First-principles data

compound & symmetry & case & theory & result \\
\hline
chromium sesquiselenide & R-3c & - & r²SCAN+rVV10 & computed energy band gap 0.17 eV \\
cuprous tetrachloroaluminate & I-4 & - & r²SCAN, of the electrons alone, at long wavelengths & optical refractive index 1.694; birefringence 0.037 \\
Fe1 Mn1 Ni2 O6 & R3 & - & r²SCAN+U & density 5.58 g cm⁻³; formation energy ΔE_cp relative to the most competing phases 66 meV per atom; D(E_F) 0.23 per eV per atom \\
Hg1 Pt4 S5 & C2/c & - & HSE06 with spin-orbit coupling & difference between the direct and fundamental band gaps (HSE06+SOC) 0.03 eV; SOC-induced band gap narrowing (HSE06) 0.05 eV \\
B1 Pt1 Re1 & R-3m & - & r2SCAN & V/N 12.1 Å³/atom \\
B1 Ca1 Rh6 Si3 & P-6m2 & - & linear response in PBEsol & electron-phonon coupling constant λ 0.30 \\
Os3 Ru1 Si4 & R3 & - & r2SCAN & magnetic moment per atom 0.00 μB/atom \\
C1 S1 Sc2 & R-3m & - & r2SCAN & V/N 15.3 Å³/atom \\
NaAlTe2 & I4/mcm & - & DD-r²SCANH with spin-orbit coupling & computed energy band gap 2.37 eV \\
Al2 Ga1 Ni2 & P-3m1 & wavelength: 633, thickness: 10 & PBE, from the optical spectrum & conduction-electron plasma energy 5.34 eV \\
C2 Ge1 Th3 & P63/mmc & - & PBEsol & ΔE_f -0.37 eV atom⁻¹ \\
Na2PdTe2 & Cmc21 & start: r²SCAN & G0W0@r²SCAN & minimum direct G0W0 band gap (r2SCAN starting point) 1.82 eV; minimum direct gap minus fundamental gap from G0W0 on top of r2SCAN 0.52 eV \\
Bi1 Rb1 Sr1 & P4/nmm & - & r²SCAN+rVV10 & magnetic moment per atom 0.00 μB/atom \\
Pt2B & Pnnm & - & r2SCAN & density 16.95 g cm⁻³; formation energy ΔE_cp relative to the most competing phases -42 meV per atom; cohesive energy E_c 6.14 eV atom⁻¹; D(E_F) 0.20 per eV per atom \\
F1 N3 O5 & P1 & - & HSE06 & computed energy band gap 4.02 eV \\
Bi1 Cs1 F4 & P21/c & - & HSE06 with spin-orbit coupling & conduction-band-edge spin splitting calculated with HSE06 0.000 meV; bandgap calculated using HSE06 with SOC 5.69 eV; valence-band-edge spin splitting calculated with HSE06 0.000 meV; HSE06 Rashba coefficient α_R at the CBM 0.00 eV Å; Rashba spin-orbit coupling parameter at the top of the valence band in HSE06 0.00 eV Å; E_g^dir − E_g (HSE06+SOC) 0.04 eV \\